| Formula | Space group | System | Method | Remark | Result |
|---|---|---|---|---|---|
| SiI2 on the Mo/Si-terminated (110) surface of tetragonal MoSi2 | - | - | rev-vdW-DF2 | some starts fell apart, so it may be short-lived | minimum adsorbate–surface I–Mo distance 2.88 Å; shortest Si(adsorbate)–Si(surface) bond length 2.31 Å; minimum adsorbate–surface Si–Mo distance 2.53 Å; maximum I–Si bond distance in the adsorbate 2.83 Å |
| monoclinic HfO2 | P21/c | Lu on Hf's site next to Zr on Hf's site, charge 0, spin 1/2, about C1 symmetry, nucleus: O with 2 Hf at 2.11 to 2.21 Å and 1 Lu at 2.25 Å, with the most spin | PBEsol on HSE06 geometries | - | isotropic hyperfine parameter a for ¹⁷O -16.8 MHz; anisotropic ¹⁷O hyperfine coupling constant b (A∥ = a + 2b) -67.2 MHz; electric quadrupole interaction constant eQV_zz/h of O-17 -7.25 MHz; atomic spin population (Voronoi partitioning) 0.458 electrons |
| loss of one H atom from adsorbed Ir(CH2CHCH2)(CO)3 to the Ir(211) surface, leaving Ir(CH2CCH2)(CO)3* and H*, at a CO precoverage of 7.7 per nm² | - | periodic surface cell of 1.82 square nanometres | harmonic transition-state theory on rev-vdW-DF2 | this method missed its lab check on clean surfaces' barriers; may be too fast, as any rise to the separated fragments isn't counted | log₁₀ of the reaction probability per gas-surface collision at 300 °C, without blocking by the layer 0.0 |
| rutile germania | P42/mnm | Os-for-Ge substitution, energetically preferred configuration in each charge state | DD-r2SCAN | not checked against measurements | relaxation volume of the defect with charge 0 5.3 Å3 |
| isolated neutral Re–Os atom pair | - | most stable electronic state found, E = 0 for the dissociated atoms | scalar-relativistic Hartree-Fock | not checked against measurements | two-body interaction energy at 1 Å separation 288.3 eV |
| hexagonal La2O3 | P-3m1 | Pt migration by the interstitial mechanism, path: the lowest for long-range travel within one plane, charge 0 | r²SCAN | not checked against measurements | migration barrier 1.05 eV |
| Ge(111) surface with each topmost Ge atom bonded to one H atom | - | etch step (*Ge)SiI3 + HCl(g) → *GeH + SiI3Cl(g) (HCl breaking the last Si-Ge back bond), lateral cell size: 1.25 nm² | r2SCAN+rVV10 | this method missed its lab check on barriers | intrinsic activation barrier (referenced to the adsorbed reactants) 2.01 eV; ΔE_TS vs. isolated reactants 1.78 eV; E(TS) − E(adsorbed products) 2.35 eV; max(E_later − E_earlier) over all pairs of states on the reaction pathway, desorption included 2.01 eV |
| GaAs (gallium(III) arsenide) | - | Ga monovacancy complexed with a Te-for-As substitution, charge -1, spin 1/2, about Cs symmetry, nucleus: Te with 3 Ga at 2.63 to 2.65 Å, part of the defect, 3.71 Å from the atom with the most spin | DD-PBE0 on HSE06 geometries | sensitive to the k-mesh; rough, as it's sensitive to the k-mesh; the isotropic part lacks core polarization | ¹²⁵Te isotropic hyperfine coupling constant A_iso 11.5 MHz; anisotropic ¹²⁵Te hyperfine constant b (A∥ = a + 2b) -9.89 MHz |
| Cu substituting for Si at the coincidence interface of tetragonal WSi2(110) with Ti-terminated TiN(111) | - | one solute atom per 0.71 nm², matched at 4:9 surface cells, rotated by 0.2°, TiN strained by 1.2% and 0.4% | r²SCAN | this method missed its lab check; an idealized interface, with no sites tried inside the TiN; the conductor would break within itself first | Rice-Wang strengthening energy per solute atom (positive = strengthening, negative = embrittling), solute remaining on the TiN surface 0.63 eV; change in ideal work of separation per unit area on solute segregation, solute remaining on the TiN surface 0.14 J/m^2 |
| an O vacancy with added NH near the interface of amorphous SiO2 on β-Ga2O3(-201) | - | 1.0 Å into the β-Ga2O3 from interface 1 | HISS | one site in one model; shallow levels aren't counted; the passivant doesn't stay bonded at the defect | favored defect charge state with the Fermi level at E_V of β-Ga2O3 1 e; stable charge state at E_F = CBM of β-Ga2O3 0.00 e |
| non-crystalline Ga-Zn oxide of metal composition Ga:Zn = 2:1 | - | O atom (bonded to 3 Ga; 3.68 Å from the defect) at interstitial H (charge -1; as a hydroxyl; nearest metals Ga at 2.4 Å, Zn at 2.4 Å, Zn at 2.5 Å, Ga at 3.0 Å and Ga at 3.4 Å) | LAK on r2SCAN geometries | such values missed their lab check; a learned potential made the glass; metals trap two of the electrons; includes a lasting rearrangement of the glass | nuclear quadrupole coupling constant C_Q of ¹⁷O -4.02 MHz |
| WC (tungsten carbide) | P-6m2 | migration of the Ar interstitial, at rest Ar takes a site of C and pushes that atom out, in the fastest direction, nearly isotropic, under 1 bar of Ar, as if the solution stayed dilute and no compound formed | r2SCAN + harmonic transition-state theory | not checked against measurements; the small cell strains the interstitial, raising its energy; the small cell strains the saddle, raising its energy | log10 permeability in atoms/(m·s) at 100 °C -249.3; log10 permeability in atoms/(m·s) at 400 °C -131.3; log10 permeability in atoms/(m·s) at 800 °C -76.6 |
| epi-Si0.5Ge0.5 on (001) Si with no strain relaxation | - | Ge atom (bonded to 1 Si at 2.42 Å and 2 Ge at 2.45 to 2.60 Å; 2.0 Å from the defect's centre; 4.9 Å into the Si0.5Ge0.5 from the interface) at a Si vacancy (charge 0; 3.5 Å into the Si0.5Ge0.5 from the interface) in a stack | r2SCAN ΔSCF on HSE06 geometries | atoms' shifts narrowly missed their lab check; one small model of the interface | E_B(Ge 2p) − ⟨E_B⟩(Ge 2p inside defect-free Si0.5Ge0.5) -0.13 eV |
| an As vacancy near the interface of pseudomorphic Al0.25Ga0.75As on GaAs(001) | - | 3.5 Å into the GaAs from interface 1, at a site bonded to 4 Ga | HSE06 | one site in one model; this method missed its lab check | Fermi level position above the GaAs VBM where the stable charge state changes between +1 and -1 0.68 eV; energy from the +1/-1 defect transition level up to the GaAs CBM 0.57 eV; Fermi level position above the Al0.25Ga0.75As VBM where the stable charge state changes between +1 and -1 0.81 eV; energy from the +1/-1 defect transition level up to the Al0.25Ga0.75As CBM 0.76 eV |
| Mg at the Ir(111)/3C-SiC(111) coincidence interface with Si-terminated SiC | - | A = 0.77 nm² per solute, coincidence lattice of 4:3 surface meshes, azimuthal rotation 30°, SiC strained by 1.9% and 1.9% | PBEsol | the same calculation in r2SCAN missed its lab check; an idealized interface, with no sites tried inside the SiC; the conductor would break within itself first | solute-induced change in the work of separation per solute atom in the Rice-Wang model, solute on the Ir side after fracture (negative = embrittling) -0.17 eV |
| amorphous phase of In-Ga-Zn-O with 2:1:1 cation stoichiometry | - | O atom (bonded to 2 In and 1 Zn; 3.59 Å from the defect) at an O vacancy holding one H (charge -1; as H on metal; the missing O was bonded to 1 In, 1 Ga and 1 Zn; nearest metals Ga at 1.5 Å, In at 1.8 Å, Zn at 2.1 Å, In at 3.6 Å and In at 3.6 Å) | r²SCAN | such values missed their lab check; a learned potential made the glass; it may ionize in a larger cell; metals trap two of the electrons, and in HSE06 such forms are almost never as stable as charge +1 | nuclear quadrupole coupling constant C_Q of ¹⁷O 4.96 MHz; quadrupole asymmetry parameter η 0.38 |